DFT results

According to AM05, monoclinic N8PbSi5 (space group Pm, no. 6) has a hole effective mass m_h* harmonically averaged over directions of 1.842 m_e.
According to WC, rhombohedral magnesium titanate (space group R3m, no. 160) has a hole effective mass m_h* harmonically averaged over directions of 1.421 m_e.
At the r2SCAN level, an ultrathin sheet of SbScSeTe2 (+1% biaxial strain in its plane) shows a hole effective mass m_h* harmonically averaged over directions of 0.254 m_e, an energy difference ΔE with respect to the unstrained lattice of 1.641 meV per atom and an average in-plane stress (tensile positive) of 0.868 N/m.
According to r2SCAN, orthorhombic O6Pb2SnTi (space group Pmm2, no. 25) (+0.5% uniaxial strain along [100]) has a hole effective mass m_h* harmonically averaged over directions of 0.602 m_e, an energy difference ΔE with respect to the unstrained lattice of 0.197 meV per atom and a σ (uniaxial, tension positive) of 0.956 GPa.
According to PBEsol, SnGe5N8 (space group Pm) (+2.4% biaxial strain in the (001) plane, other dimensions held) (remark: doubtful) has a hole effective mass m_h* harmonically averaged over directions of 1.886 m_e.
At the LDA level, monoclinic AlIn3N6Sc2 (space group C2/m, no. 12) shows a hole effective mass m_h* harmonically averaged over directions of 0.476 m_e.
At the PBEsol level, rhombohedral MgSe2Zn (space group R-3m, no. 166) (+2% uniaxial strain along [0001], other dimensions held) shows a hole effective mass m_h* harmonically averaged over directions of 0.543 m_e, an energy difference ΔE with respect to the unstrained lattice of 3.288 meV per atom and a σ (uniaxial, tension positive) of 2.485 GPa.
At the mBJ level, cubic AsNa3Se3 (space group P213, no. 198) (+2.4% biaxial strain in the (001) plane) (remark: doubtful) shows a hole effective mass m_h* harmonically averaged over directions of 3.077 m_e.
At the LDA level, monoclinic Mo4SSe5Te2 (space group Pm, no. 6) (-1.5% uniaxial strain along [010]) shows a hole effective mass m_h* harmonically averaged over directions of 1.109 m_e.
At the r²SCAN+rVV10 level, tetragonal HfO8Sn3 (space group I-42m, no. 121) (at 7.5 GPa) shows a hole effective mass m_h* harmonically averaged over directions of 1.529 m_e.
According to r2SCAN, monoclinic Al5As4P (space group Cm, no. 8) has a hole effective mass m_h* harmonically averaged over directions of 0.290 m_e.
At the PBE+D3(BJ) level, tetragonal O2SnZn (space group P4mm, no. 99) (on the lattice of CdSnO2) shows a hole effective mass m_h* harmonically averaged over directions of 1.182 m_e.
According to GFN1-xTB (tight binding), rhombohedral C7Si6Sn (space group R3m, no. 160) (-2.25% uniaxial strain along [0001], other dimensions held) has a hole effective mass m_h* harmonically averaged over directions of 1.113 m_e.
According to PBE, monoclinic yttrium tantalate (space group P21, no. 4) (+2.25% shear strain between [001] and [010]) has a hole effective mass m_h* harmonically averaged over directions of 1.873 m_e.
According to r2SCAN, matlockite-type SrFCl (space group P4/nmm) (+2.4% biaxial strain in the (001) plane, other dimensions held) (remark: doubtful) has a hole effective mass m_h* harmonically averaged over directions of 1.704 m_e.
According to AM05, cubic AlF6KRb2 (space group Fm-3m, no. 225) (remark: doubtful) has a hole effective mass m_h* harmonically averaged over directions of 6.514 m_e.
According to r2SCAN, trigonal SeTe2Zn3 (space group P3m1, no. 156) has a hole effective mass m_h* harmonically averaged over directions of 0.300 m_e.
At the r2SCAN level, hexagonal gadolinium oxide (+2% biaxial strain in the (0001) plane) shows a hole effective mass m_h* harmonically averaged over directions of 1.019 m_e, a largest on-site spin moment of 6.753 μB, an energy difference ΔE with respect to the unstrained lattice of 8.949 meV per atom and an average in-plane stress (tensile positive) of 5.098 GPa.
According to r2SCAN, orthorhombic tridymite (silica) (space group C2221, no. 20) (remark: doubtful) has a hole effective mass m_h* harmonically averaged over directions of 2.408 m_e.
At the vdW-DF2 level, rhombohedral CdF6Li2Zn (space group R3, no. 146) (-0.5% biaxial strain in the (11-20) plane) (remark: doubtful) shows a hole effective mass m_h* harmonically averaged over directions of 4.073 m_e.
At the WC level, sinoite (disilicon dinitride oxide) (+3% biaxial strain in the (100) plane) shows a hole effective mass m_h* harmonically averaged over directions of 2.012 m_e.
According to PBEsol, cubic perovskite CaSnO3 (space group Pm-3m) (remark: doubtful) has a hole effective mass m_h* harmonically averaged over directions of 0.996 m_e.
At the LDA level, trigonal Al2AsGaP2 (space group P3m1, no. 156) (+1.5% biaxial strain in the (10-10) plane) shows a hole effective mass m_h* harmonically averaged over directions of 0.184 m_e.
According to PBEsol, CdZn4S5 (space group I-4m2) has a hole effective mass m_h* harmonically averaged over directions of 0.338 m_e.
According to LDA, trigonal lanthanum yttrium oxide (space group P3m1, no. 156) (+1.5% uniaxial strain along [0001]) (remark: doubtful) has a hole effective mass m_h* harmonically averaged over directions of 1.049 m_e.
At the rev-vdW-DF2 level, rhombohedral Br2I2PbSn (space group R3m, no. 160) (remark: doubtful) shows a hole effective mass m_h* harmonically averaged over directions of 0.996 m_e.
According to PBEsol, monoclinic InNb2O8Sc (space group P2, no. 3) (remark: doubtful) has a hole effective mass m_h* harmonically averaged over directions of 2.496 m_e.
At the LDA level, trigonal lanthanum oxyselenide (space group P-3m1, no. 164) (+2% uniaxial strain along [0001]) shows a hole effective mass m_h* harmonically averaged over directions of 0.899 m_e.
At the PBEsol level, tetragonal Al3GaN4 (space group P-4m2, no. 115) (-3.6% biaxial strain in the (110) plane, other dimensions held) (remark: doubtful) shows a hole effective mass m_h* harmonically averaged over directions of 0.694 m_e.
At the PBEsol level, cubic CdGa4O8Zn (space group F-43m, no. 216) (+1.2% uniaxial strain along [110]) (remark: doubtful) shows a hole effective mass m_h* harmonically averaged over directions of 1.914 m_e.
According to PBEsol, Zr3TiO8 (space group I-42m) has a hole effective mass m_h* harmonically averaged over directions of 1.592 m_e.
According to PBEsol, hexagonal MoS8W3 (space group P-6m2, no. 187) has a hole effective mass m_h* harmonically averaged over directions of 0.639 m_e.